DFT results

Co5PdNi4 (P3m1, no. 156), under biaxial strain of -2.25% in the (0001) plane by DFT (PBEsol) → lattice strain perpendicular to the (0001) planes 1.502 %
FeGa4 (Im-3m) by MACE-MPA-0 (machine-learned potential) → Poisson's ratio (Voigt–Reuss–Hill average) 0.220, longitudinal acoustic velocity (polycrystalline average) 5.157 km/s, aggregate shear-wave velocity V_S 3.091 km/s, Debye temperature from elastic wave velocities 398.4 K
cubic Laves phase Au2Na, in the Au2Bi lattice by DFT (PBE) → calculated E_g 0.00 eV
ordered Ge0.375Si0.625 (Cmm2, no. 35), uniaxially strained by -0.8% along [010] by Tersoff (force field) → volume 20.9 Å3/atom